Crystal  Symmetry  Case  Method  Remark  Result
Cs2IrOCl5  Cmcm  (001) facet, thickness t = 12.9 Å  DFT-HSE06  -  electron affinity 4.58 eV
sodium lithium ruthenium oxide (NaLiRu2O6)  C2  -  TPSS  doubtful: it includes the strain energy of another functional's geometry  mixing enthalpy with respect to C2/m LiRuO3 and C2/m NaRuO3 21.75 meV/atom
Ba3Hf2O7  I4/mmm  Y substituting for Ba (9-fold site), 1 in 6  LAK  -  total spin magnetic moment of the cell 1 μ_B; largest on-site spin moment 0.242 μ_B
intermetallic ZrNbMo  Imma  Mo-site W, 25% W-doped  DFT-HSE06  -  near-Fermi-level density of states (DOS, window half-width ≈ 0.4 eV) 0.901 states/eV per atom